LaTi2SbO6 (Cm)
functional: WC
remark: doubtful: it includes the strain energy of another functional's geometry
formation energy: -2.67 eV/atom

tetragonal Ca1 O3 Ta1 (No. 140)
functional: SevenNet-l3i5 (machine-learned potential)
formation energy: -2.82 eV/atom

trigonal C1 Ge1 O1 Sn1 (No. 156)
functional: r2SCAN+rVV10
formation energy: 0.12 eV/atom

orthorhombic Fe1 Ni1 Pd1 Pt1 (No. 47)
functional: PW91
formation energy: -0.14 eV/atom

Ba4PbSn5O15 (P4/mmm)
functional: PBEsol
remark: doubtful: it includes the strain energy of another functional's geometry
formation energy: -2.16 eV/atom

tetragonal Au2 In1 Sb1 Sn2 (No. 115)
functional: MACE-MPA-0 (machine-learned potential)
formation energy: -0.13 eV/atom

rhombohedral Bi2 Te4 Zn1 (No. 166)
functional: rev-vdW-DF2
formation energy: -0.21 eV/atom

hexagonal ReB2 (P63/mmc)
functional: PBEsol
formation energy: -0.45 eV/atom

cubic Co1 Mn1 Ni2 (No. 216)
functional: PET-OMat-S (machine-learned potential)
formation energy: 0.05 eV/atom

cubic Eu1 Hf1 Li1 O6 W1 (No. 216)
functional: PBEsol
formation energy: -2.70 eV/atom

monoclinic Br2 Mn1 P2 V1 (No. 6)
functional: SevenNet-0 (machine-learned potential)
formation energy: -0.33 eV/atom

trigonal Pb1 Te2 Zn1 (No. 156)
functional: r2SCAN+rVV10
formation energy: -0.34 eV/atom

rhombohedral Al1 O6 Y3 (No. 146)
functional: PBE
remark: doubtful: it includes the strain energy of another functional's geometry
formation energy: -3.31 eV/atom

Bi2ScAlO6 (P4/mmm)
functional: PBEsol
formation energy: -2.13 eV/atom

monoclinic Al3 In2 N3 Sb2 (No. 8)
functional: PET-OMAD-S (machine-learned potential)
formation energy: -0.21 eV/atom

monoclinic Hf1 N6 Nb3 Ti2 (No. 12)
functional: PBE
remark: doubtful: it includes the strain energy of another functional's geometry
formation energy: -1.42 eV/atom

tetragonal Ge3 Pt1 S7 Zr1 (No. 107)
functional: r2SCAN
remark: doubtful: it includes the strain energy of another functional's geometry
formation energy: -0.31 eV/atom

NiCdCuAl (F-43m)
functional: MACE-MPA-0 (machine-learned potential)
formation energy: 0.04 eV/atom

trigonal Al3 P1 Sb2 (No. 156)
functional: PBE
formation energy: -0.27 eV/atom

cubic Hf1 Nb1 (No. 221)
functional: PET-OMAD-S (machine-learned potential)
formation energy: 0.11 eV/atom

cubic Ni2 Os1 Si1 (No. 225)
functional: SevenNet-l3i5 (machine-learned potential)
formation energy: 0.17 eV/atom

tetragonal Bi1 O6 Sr2 Ta1 (No. 87)
functional: SevenNet-l3i5 (machine-learned potential)
formation energy: -2.52 eV/atom

tetragonal Ge2 La1 Rh2 (No. 139)
functional: PET-OMat-S (machine-learned potential)
formation energy: -0.91 eV/atom

rhombohedral strontium nitride chloride (No. 166)
functional: SevenNet-0 (machine-learned potential)
formation energy: -1.48 eV/atom